Computed values

compound  symmetry  functional  result
Ca16HfGe15O48  P-1  r2SCANh  computed band gap with spin-orbit coupling 4.01 eV; density 5.34 g/cm³; energy above competing phases 64 meV/atom
Ti7Sn(CO3)16  P-1  r2SCANh  computed band gap with spin-orbit coupling 3.30 eV; density 2.83 g/cm³; energy above competing phases 43 meV/atom
Li16Ta15NbO48  Cm  r2SCANh  computed band gap with spin-orbit coupling 4.02 eV; density 7.60 g/cm³; energy above competing phases 111 meV/atom
AsBi₁₅Mg₃₂O₇₂  P3, #143  HSE06  computed band gap with spin-orbit coupling 2.87 eV